## Rh3Ru(10-10) slab (P63/mmc), 9.3 Å thick film
LDA results
remark: doubtful: it includes the strain energy of another functional's geometry
surface energy: 2.84 J/m²